DFT results

Crystal	Symmetry	Theory	Result
BiICl<sub>4</sub>	C2/c	r2SCAN+rVV10	barycentre of the filled part of the Cl 3p band referenced to the valence band edge E<sub>v</sub> -2.30 eV
YAuTe2	Cm	r2SCAN+rVV10	barycentre of the filled part of the Te 5p band referenced to the valence band edge E<sub>v</sub> -2.76 eV
K2Pu2SnS6	C2/m	r2SCAN+rVV10	barycentre of the filled part of the Sn 5s band referenced to the valence band edge E<sub>v</sub> -8.41 eV; Sn 5p electron count per atom (filled states) 1.9; S 3p electron count per atom (filled states) 4.7; barycentre of the filled part of the S 3p band referenced to the valence band edge E<sub>v</sub> -2.86 eV
BiCdInBr<sub>6</sub>	P-31c	r2SCAN+rVV10	barycentre of the filled part of the In 5s band referenced to the valence band edge E<sub>v</sub> -2.28 eV; In 5p electron count per atom (filled states) 0.8; Br 4p electron count per atom (filled states) 5.4; barycentre of the filled part of the Br 4p band referenced to the valence band edge E<sub>v</sub> -2.56 eV
SrLaAuSe<sub>3</sub>	P2<sub>1</sub>/m	r2SCAN+rVV10	barycentre of the filled part of the Se 4p band referenced to the valence band edge E<sub>v</sub> -2.48 eV
BaLaCuTeSe<sub>2</sub>	Cmcm	r2SCAN+rVV10	barycentre of the filled part of the Se 4p band referenced to the valence band edge E<sub>v</sub> -2.34 eV
BiIBr<sub>4</sub>	C2/c	r2SCAN+rVV10	barycentre of the filled part of the Br 4p band referenced to the valence band edge E<sub>v</sub> -2.10 eV
Rb<sub>4</sub>PbBr<sub>6</sub>	R-3c	r2SCAN+rVV10	barycentre of the filled part of the Br 4p band referenced to the valence band edge E<sub>v</sub> -1.39 eV
TlBaI<sub>3</sub>	R-3	r2SCAN+rVV10	barycentre of the filled part of the I 5p band referenced to the valence band edge E<sub>v</sub> -1.30 eV
C<sub>4</sub>H<sub>10</sub>Cl<sub>4</sub>NbS<sub>2</sub>	P2<sub>1</sub>	r2SCAN+rVV10	barycentre of the filled part of the Cl 3p band referenced to the valence band edge E<sub>v</sub> -3.73 eV
KLaS2	R-3m	r2SCAN+rVV10	barycentre of the filled part of the S 3p band referenced to the valence band edge E<sub>v</sub> -0.93 eV
rhombohedral USc<sub>3</sub>Tl<sub>3</sub>S<sub>8</sub>	#166	r2SCAN+rVV10	barycentre of the filled part of the U 5f band referenced to the valence band edge E<sub>v</sub> -0.77 eV; S 3p electron count per atom (filled states) 4.7; barycentre of the filled part of the S 3p band referenced to the valence band edge E<sub>v</sub> -3.01 eV
RbGeBr<sub>2</sub>Cl	P4/mmm	r2SCAN+rVV10	barycentre of the filled part of the Br 4p band referenced to the valence band edge E<sub>v</sub> -3.81 eV; Cl 3p electron count per atom (filled states) 5.5; barycentre of the filled part of the Cl 3p band referenced to the valence band edge E<sub>v</sub> -4.19 eV
Ag<sub>3</sub>Sn<sub>5</sub>P<sub>6</sub>	I-43m	r2SCAN	barycentre of the filled part of the P 3p band referenced to the valence band edge E<sub>v</sub> -3.35 eV
CaGdCuSeS2	Cmcm	r2SCAN	barycentre of the filled part of the Se 4p band referenced to the valence band edge E<sub>v</sub> -2.90 eV; S 3p electron count per atom (filled states) 5.0; barycentre of the filled part of the S 3p band referenced to the valence band edge E<sub>v</sub> -2.86 eV
Np<sub>2</sub>H<sub>2</sub>TeS	P-3m1	r2SCAN	barycentre of the filled part of the Te 5s band referenced to the valence band edge E<sub>v</sub> -10.89 eV; Te 5p electron count per atom (filled states) 4.2; barycentre of the filled part of the Te 5p band referenced to the valence band edge E<sub>v</sub> -2.41 eV; S 3p electron count per atom (filled states) 4.5; barycentre of the filled part of the S 3p band referenced to the valence band edge E<sub>v</sub> -3.86 eV
K<sub>2</sub>GeSe<sub>3</sub>	P-1	r2SCAN+rVV10	barycentre of the filled part of the Se 4p band referenced to the valence band edge E<sub>v</sub> -1.39 eV
RbCe<sub>2</sub>SbS<sub>8</sub>	Cm	r2SCAN+rVV10	barycentre of the filled part of the Sb 5s band referenced to the valence band edge E<sub>v</sub> -7.80 eV; Sb 5p electron count per atom (filled states) 2.4; S 3p electron count per atom (filled states) 4.4; barycentre of the filled part of the S 3p band referenced to the valence band edge E<sub>v</sub> -2.07 eV
UHIBr	R3m	r2SCAN+rVV10	barycentre of the filled part of the I 5p band referenced to the valence band edge E<sub>v</sub> -3.66 eV; Br 4p electron count per atom (filled states) 5.2; barycentre of the filled part of the Br 4p band referenced to the valence band edge E<sub>v</sub> -4.70 eV
FrZnCmSe3	Cmcm	r2SCAN+rVV10	barycentre of the filled part of the Se 4p band referenced to the valence band edge E<sub>v</sub> -1.72 eV
Rb<sub>3</sub>KCe<sub>2</sub>Se<sub>6</sub>	C2/m	r2SCAN+rVV10	barycentre of the filled part of the Ce 4f band referenced to the valence band edge E<sub>v</sub> -0.70 eV; Se 4p electron count per atom (filled states) 4.8; barycentre of the filled part of the Se 4p band referenced to the valence band edge E<sub>v</sub> -1.22 eV
C20H12Br5I	P-1	r2SCAN+rVV10	barycentre of the filled part of the Br 4p band referenced to the valence band edge E<sub>v</sub> -2.22 eV
MnGa2Se4	P-42m	r2SCAN+rVV10	barycentre of the filled part of the Se 4p band referenced to the valence band edge E<sub>v</sub> -2.78 eV
CsCuPuCl6	C2	r2SCAN+U+rVV10	barycentre of the filled part of the Pu 5f band referenced to the valence band edge E<sub>v</sub> -1.46 eV; Cl 3p electron count per atom (filled states) 5.4; barycentre of the filled part of the Cl 3p band referenced to the valence band edge E<sub>v</sub> -2.49 eV